According to LC-ωPBE-D3(BJ)/SMD//B3LYP-D4, the aq. reaction producing NH3 + SiF(NH2)3 from HF + Si(NH2)4 (non-ionized species at 1 mol·L⁻¹ in pure water, solvent not modeled explicitly) (remark: checked against only a few measurements; the continuum hydrates HF too weakly) has a Gibbs free energy of reaction at 25 °C of -94.6 kJ mol⁻¹.